gaseous CuC14F21H12O8P2 in the saturated vapor over solid Cu2(C6H6F9O3P)4(O2CCF3)2 (C6H6F9O3P has SMILES FC(F)(F)COP(OCC(F)(F)F)OCC(F)(F)F) (molecular crystal, sp. gr. P21/c, Z_prim = 2, one ordered configuration of the disordered crystal) was studied in PBE0-D4//rev-vdW-DF2 (remark: the same calculation in rev-vdW-DF2 missed its lab check on differences between like compounds; melting and decomposition are ignored; this method overstates metal-organics' vapor pressures, on average over tenfold; a very soft mode may overstate the entropy and pressure), where its mol. frac. at temp. where VP is 1 Torr equals 0.21. gaseous LaC14H19O in the saturated vapor over solid La2(OtBu)2(C5H5)4 (molecular solid, P21/c, 2 f.u. per primitive cell, assumed isostructural with the erbium analogue) was studied in PBE0-D4//rev-vdW-DF2 (remark: the same calculation in rev-vdW-DF2 missed its lab check on differences between like compounds; melting and decomposition are ignored; this method overstates metal-organics' vapor pressures, on average over tenfold; a very soft mode may overstate the entropy and pressure), where its mol. frac. at temp. where VP is 1 Torr equals 0.019. Within rev-vdW-DF2, gaseous PtCCl2O in the saturated vapor over solid Pt2(CO)2Cl4 (molecular solid crystallizing in P42/m, primitive cell containing 2 formula units) (remark: this method missed its lab check on differences between like compounds; melting and decomposition are ignored; this method overstates metal-organics' vapor pressures, on average over tenfold; this functional's sublimation energies depend on the pseudopotentials) is found to have a mol. frac. at temp. where VP is 1 Torr of 3.1e-15. Within rev-vdW-DF2, gaseous Al2(NHtBu)2(NMe2)4 in the saturated vapor over solid Al2(NHtBu)2(NMe2)4 (molecular solid crystallizing in P21/c, primitive cell containing 2 formula units) (remark: this method missed its lab check on differences between like compounds; melting and decomposition are ignored; this method overstates metal-organics' vapor pressures, on average over tenfold; this functional's sublimation energies depend on the pseudopotentials) is found to have a mol. frac. at temp. where VP is 1 Torr of 1.